Simulation summary

r2SCAN+rVV10 predicts that BaAsF in Cmcm has a Ba-projected ⟨ωph⟩ of 98 1/cm, an As-projected ⟨ωph⟩ of 121 1/cm and a F-projected ⟨ωph⟩ of 224 1/cm. r2SCAN predicts that CuScZrS4 in Imma has a phonon band centre of 213 1/cm, a Debye temperature ΘD based on the mean phonon frequency ⟨ω⟩ of 409 K, a largest gap in the phonon spectrum of 0 1/cm, a zero-point energy correction of 39.7 meV atom⁻¹ and a specific heat at constant volume at 298 K of 0.482 J/g·K. r2SCAN gives Na₄WO₅ in P1̄ a Na-projected ⟨ωph⟩ of 220 1/cm, a W-projected ⟨ωph⟩ of 183 1/cm and an O-projected ⟨ωph⟩ of 443 1/cm. r2SCAN gives KNaNdTaO₅ in P4/nmm a K-projected ⟨ωph⟩ of 105 1/cm, a Na-projected ⟨ωph⟩ of 233 1/cm, a Nd-projected ⟨ωph⟩ of 136 1/cm, a Ta-projected ⟨ωph⟩ of 191 1/cm and an O-projected ⟨ωph⟩ of 419 1/cm. r2SCAN gives KLaP2S6 in P21/c a K-projected ⟨ωph⟩ of 101 1/cm, a La-projected ⟨ωph⟩ of 99 1/cm, a P-projected ⟨ωph⟩ of 418 1/cm and a S-projected ⟨ωph⟩ of 235 1/cm. r2SCAN gives MgGa₂SiAs₄ in I4̄2m a Mg-projected ⟨ωph⟩ of 262 1/cm, a Ga-projected ⟨ωph⟩ of 167 1/cm, a Si-projected ⟨ωph⟩ of 341 1/cm and an As-projected ⟨ωph⟩ of 176 1/cm. r2SCAN predicts that InPO4·2H2O in P21/c has an In-projected ⟨ωph⟩ of 168 1/cm, a H-projected ⟨ωph⟩ of 1673 1/cm, a P-projected ⟨ωph⟩ of 640 1/cm and an O-projected ⟨ωph⟩ of 479 1/cm. r2SCAN predicts that Wadsley–Roth Nb₁₂WO₃₃ has a Nb-projected ⟨ωph⟩ of 252 1/cm, a W-projected ⟨ωph⟩ of 200 1/cm and an O-projected ⟨ωph⟩ of 420 1/cm. r2SCAN+U predicts that AgCr(PO₄)₂ in P1̄ has a phonon band centre of 474 1/cm, a Debye temperature ΘD based on the mean phonon frequency ⟨ω⟩ of 908 K, a largest gap in the phonon spectrum of 251 1/cm, a zero-point energy correction of 88.1 meV atom⁻¹ and a specific heat at constant volume at 298 K of 0.567 J/g·K. r2SCAN+rVV10 gives SnSe2 in I-42d a Sn-projected ⟨ωph⟩ of 142 1/cm and a Se-projected ⟨ωph⟩ of 131 1/cm. r2SCAN+rVV10 gives BaMnSiSe₄ in P2₁/m a Ba-projected ⟨ωph⟩ of 74 1/cm, a Mn-projected ⟨ωph⟩ of 133 1/cm, a Si-projected ⟨ωph⟩ of 365 1/cm and a Se-projected ⟨ωph⟩ of 131 1/cm. r2SCAN predicts that CrRh3 in Pm-3m has a Cr-projected ⟨ωph⟩ of 205 1/cm and a Rh-projected ⟨ωph⟩ of 170 1/cm.